DFT results

compound, system, functional, remark, result
amorphous gallium zinc oxide with an atomic Ga:Zn ratio of 2:1, "Ga atom (bonded to 4 O; to 5 O without the defect; 2.50 Å from the defect) at an O vacancy with one H 2.3 Å away (charge -1; as H on metal; the missing O was bonded to 2 Ga and 1 Zn; the metals nearest to the vacant site are Zn at 1.2 Å, Ga at 1.7 Å, Ga at 2.5 Å, Ga at 3.0 Å and Ga at 3.1 Å)", HSE06 on r²SCAN geometries, such values missed their lab check; a learned potential made the glass; metals trap two of the electrons, ⁷¹Ga quadrupolar coupling constant C_Q 9.2 MHz
amorphous gallium zinc oxide with an atomic Ga:Zn ratio of 1:1, "Ga atom (bonded to 4 O; 3.52 Å from the defect) at interstitial H (charge -1; as H on metal; nearest metals Zn at 1.6 Å, Zn at 1.7 Å, Ga at 2.8 Å, Ga at 3.3 Å and Zn at 3.4 Å)", LAK on r²SCAN geometries, such values missed their lab check; a learned potential made the glass; usually not the lowest form at this charge; includes a lasting rearrangement of the glass, ⁷¹Ga quadrupolar coupling constant C_Q 19.5 MHz
Ga2O3 with an amorphous structure, "Ga atom (bonded to 4 O; 2.91 Å from the defect) at interstitial H (charge -1; as a hydroxyl; nearest metals Ga at 2.5 Å, Ga at 2.5 Å, Ga at 2.8 Å, Ga at 2.9 Å and Ga at 3.1 Å)", LAK on r²SCAN geometries, such values missed their lab check; a learned potential made the glass; metals trap two of the electrons, ⁷¹Ga quadrupolar coupling constant C_Q -16.6 MHz
amorphous In-Ga-Zn oxide (In:Ga:Zn = 2:1:3), "Ga atom (bonded to 4 O; 3.54 Å from the defect) at an O vacancy (charge 0; the missing O was bonded to 1 Ga and 2 Zn; nearest metals Ga at 1.4 Å, Zn at 1.5 Å, Zn at 2.1 Å, Zn at 3.1 Å and In at 3.5 Å)", LAK on r²SCAN geometries, such values missed their lab check; a learned potential made the glass, ⁷¹Ga quadrupolar coupling constant C_Q 7.2 MHz
amorphous indium gallium oxide with an atomic In:Ga ratio of 1:2, "Ga atom (bonded to 5 O; to 4 O without the defect; 2.37 Å from the defect) at an O vacancy (charge +2; the missing O was bonded to 1 In and 2 Ga; nearest metals In at 2.1 Å, Ga at 2.2 Å, Ga at 2.4 Å, Ga at 3.0 Å and Ga at 3.7 Å)", r2SCAN meta-GGA, "such values missed their lab check; a learned potential made the glass; includes a lasting rearrangement of the glass; the sign means little, as η is near 1", ⁷¹Ga quadrupolar coupling constant C_Q 26.0 MHz; EFG asymmetry parameter η 0.98
amorphous In-Ga oxide (In:Ga = 1:5), "Ga atom (bonded to 5 O at 1.90 to 2.03 Å) (the lower in coupling of 2 such), defect-free, quenched sample 3", LAK on r²SCAN geometries, such values missed their lab check; a learned potential made the glass, ⁷¹Ga quadrupolar coupling constant C_Q -17.6 MHz
InGaZnO4 with an amorphous structure, "Ga atom (bonded to 4 O; 3.51 Å from the defect) at an O vacancy with one H 4.2 Å away (charge -1; as H on metal; the missing O was bonded to 2 In, 1 Ga and 1 Zn; the metals nearest to the vacant site are In at 1.6 Å, In at 2.0 Å, Zn at 2.2 Å, Ga at 3.3 Å and Ga at 3.4 Å)", r2SCAN meta-GGA, "such values missed their lab check; a learned potential made the glass; metals trap two of the electrons, and in HSE06 such forms are almost never as stable as charge +1", ⁷¹Ga quadrupolar coupling constant C_Q -10.8 MHz; EFG asymmetry parameter η 0.84
amorphous gallium zinc oxide with an atomic Ga:Zn ratio of 1:2, "Ga atom (bonded to 4 O at 1.82 to 1.86 Å) (the higher in coupling of 2 such), defect-free, quenched sample 7", r²SCAN with semicore states, such values missed their lab check; a learned potential made the glass, ⁷¹Ga quadrupolar coupling constant C_Q 12.0 MHz
"amorphous mixed oxide of indium, gallium and zinc in the atomic proportions 3:2:1", "Ga atom (bonded to 5 O; 3.76 Å from the defect) at interstitial H (charge -1; as a hydroxyl; nearest metals Zn at 2.4 Å, Zn at 2.6 Å, Ga at 2.7 Å, In at 2.7 Å and In at 3.0 Å)", HSE06 on r²SCAN geometries, "such values missed their lab check; a learned potential made the glass; metals trap two of the electrons, and in HSE06 such forms are almost never as stable as charge +1; includes a lasting rearrangement of the glass", ⁷¹Ga quadrupolar coupling constant C_Q 10.1 MHz
"amorphous mixed oxide of indium, gallium and zinc in the atomic proportions 1:3:6", "Ga atom (bonded to 4 O; 3.28 Å from the defect) at an O vacancy holding one H (charge -1; as H on metal; the missing O was bonded to 1 Ga and 3 Zn; nearest metals Zn at 1.5 Å, Ga at 1.7 Å, Zn at 2.0 Å, Zn at 2.3 Å and Ga at 3.5 Å)", r2SCAN meta-GGA, "such values missed their lab check; a learned potential made the glass; metals trap two of the electrons, and in HSE06 such forms are almost never as stable as charge +1", ⁷¹Ga quadrupolar coupling constant C_Q -12.5 MHz; EFG asymmetry parameter η 0.41
amorphous In-Ga-Zn oxide (In:Ga:Zn = 1:2:1), "Ga atom (bonded to 4 O at 1.82 to 1.93 Å) (the higher in coupling of 2 such), defect-free, quenched sample 7", LAK on r²SCAN geometries, such values missed their lab check; a learned potential made the glass, ⁷¹Ga quadrupolar coupling constant C_Q 19.7 MHz
"amorphous mixed oxide of indium, gallium and zinc in the atomic proportions 2:1:2", "Ga atom (bonded to 5 O at 1.91 to 2.00 Å), defect-free, quenched sample 7", LAK on r²SCAN geometries, such values missed their lab check; a learned potential made the glass, ⁷¹Ga quadrupolar coupling constant C_Q 17.1 MHz
amorphous In-Ga oxide (In:Ga = 2:1), "Ga atom (bonded to 5 O at 1.85 to 2.03 Å), defect-free, quenched sample 6", LAK on r²SCAN geometries, such values missed their lab check; a learned potential made the glass, ⁷¹Ga quadrupolar coupling constant C_Q 10.1 MHz
amorphous gallium zinc oxide with an atomic Ga:Zn ratio of 5:1, "Ga atom (bonded to 4 O; 2.99 Å from the defect) at an O vacancy (charge 0; the missing O was bonded to 3 Ga; nearest metals Ga at 1.5 Å, Ga at 1.7 Å, Ga at 2.9 Å, Ga at 3.0 Å and Zn at 3.5 Å)", HSE06 on r²SCAN geometries, "such values missed their lab check; a learned potential made the glass; the sign means little, as η is near 1", ⁷¹Ga quadrupolar coupling constant C_Q 16.1 MHz
amorphous In-Ga oxide (In:Ga = 1:1), "Ga atom (bonded to 5 O; 2.90 Å from the defect) at interstitial H (charge -1; as H on metal; nearest metals Ga at 1.5 Å, Ga at 1.7 Å, Ga at 2.9 Å, In at 3.0 Å and In at 3.3 Å)", r2SCAN meta-GGA, such values missed their lab check; a learned potential made the glass; usually not the lowest form at this charge, ⁷¹Ga quadrupolar coupling constant C_Q -11.6 MHz; EFG asymmetry parameter η 0.52
"amorphous mixed oxide of indium, gallium and zinc in the atomic proportions 1:4:1", "Ga atom (bonded to 4 O; 3.45 Å from the defect) at an O vacancy holding one H (charge -1; as H on metal; the missing O was bonded to 1 In, 1 Ga and 2 Zn; nearest metals Zn at 1.9 Å, Zn at 2.0 Å, Ga at 2.2 Å, In at 2.2 Å and Ga at 3.4 Å)", HSE06 on r²SCAN geometries, "such values missed their lab check; a learned potential made the glass; metals trap two of the electrons, and in HSE06 such forms are almost never as stable as charge +1; includes a lasting rearrangement of the glass", ⁷¹Ga quadrupolar coupling constant C_Q 17.4 MHz
"amorphous mixed oxide of indium, gallium and zinc in the atomic proportions 1:3:2", "Ga atom (bonded to 4 O; to 5 O without the defect; 2.38 Å from the defect) at an O vacancy holding one H (charge -1; as H on metal; the missing O was bonded to 2 Ga and 2 Zn; nearest metals Ga at 1.8 Å, Zn at 2.2 Å, Ga at 2.4 Å, Zn at 3.3 Å and Ga at 3.6 Å)", LAK on r²SCAN geometries, "such values missed their lab check; a learned potential made the glass; metals trap two of the electrons, and in HSE06 such forms are almost never as stable as charge +1", ⁷¹Ga quadrupolar coupling constant C_Q 21.3 MHz
amorphous indium gallium oxide with an atomic In:Ga ratio of 3:1, "Ga atom (bonded to 4 O at 1.82 to 1.90 Å), defect-free, quenched sample 7", LAK on r²SCAN geometries, such values missed their lab check; a learned potential made the glass, ⁷¹Ga quadrupolar coupling constant C_Q 14.6 MHz
"amorphous mixed oxide of indium, gallium and zinc in the atomic proportions 2:3:1", "Ga atom (bonded to 4 O; 3.50 Å from the defect) at an O vacancy with one H 2.1 Å away (charge -1; as H on metal; the missing O was bonded to 1 In and 2 Ga; the metals nearest to the vacant site are Ga at 1.6 Å, Ga at 1.6 Å, In at 2.3 Å, Ga at 3.5 Å and Ga at 3.8 Å)", r2SCAN meta-GGA, "such values missed their lab check; a learned potential made the glass; metals trap two of the electrons, and in HSE06 such forms are almost never as stable as charge +1", ⁷¹Ga quadrupolar coupling constant C_Q 10.2 MHz; EFG asymmetry parameter η 0.48
amorphous gallium zinc oxide with an atomic Ga:Zn ratio of 1:5, "Ga atom (bonded to 5 O; to 4 O without the defect; 3.39 Å from the defect) at an O vacancy holding one H (charge +1; as H on metal; the missing O was bonded to 2 Ga and 1 Zn; nearest metals Ga at 1.7 Å, Zn at 2.0 Å, Ga at 2.9 Å, Zn at 3.1 Å and Ga at 3.4 Å)", HSE06 on r²SCAN geometries, such values missed their lab check; a learned potential made the glass, ⁷¹Ga quadrupolar coupling constant C_Q -24.0 MHz
"amorphous mixed oxide of indium, gallium and zinc in the atomic proportions 1:1:2", "Ga atom (bonded to 4 O; 3.29 Å from the defect) at interstitial H (charge -1; as H on metal; nearest metals Ga at 1.7 Å, In at 1.9 Å, Zn at 2.8 Å, Zn at 2.9 Å and Zn at 3.2 Å)", HSE06 on r²SCAN geometries, "such values missed their lab check; a learned potential made the glass; usually not the lowest form at this charge; the sign means little, as η is near 1", ⁷¹Ga quadrupolar coupling constant C_Q 15.9 MHz